compound & space group & functional & result \\
\hline
cubic In$_5$MgS$_8$ & No. 216 & r²SCAN & shear modulus G 17 GPa; elastic modulus 48 GPa \\
BiTaO4 & Pnna & AMSET without the carriers' screening of phonons (r2SCAN's bands fitted to HSE06's, with spin-orbit coupling) & fraction of hole scattering due to polar phonons in the pure crystal at 600 K 95 %; p-type power factor anisotropy at 600 K (AMSET, best-axis peak over worst-axis value at the same doping) 1.4; AMSET best-axis power factor S²σ at optimal hole doping at 600 K 3.9 μW/(cm K²); p-type conductivity at p = 10¹⁹ cm⁻³ and 600 K (AMSET) 1 S/cm; AMSET carrier mobility at a p-type doping level of 10¹⁹ cm⁻³ and T = 600 K 1 cm²/Vs \\